Q: What does RPBE ΔSCF on r2SCAN+rVV10 geometries give for a surface Mo atom (bonded to 10 Mo, and to N of the adsorbate; 0.2 Å above the adsorbate-free surface's top heavy atom; one of 2 alike) beside intact adsorbed Hf(NMe2)4 on clean (110) surface of molybdenum (surface coverage 0.89 nm⁻²) (remark: its lab check passed, but had no case like this)?
A: The Mo 3d5/2 binding energy (referenced to the Fermi level, calibrated to one measured line) is 227.80 eV and the Mo 3d5/2 binding energy shift relative to the substrate peak is -0.10 eV.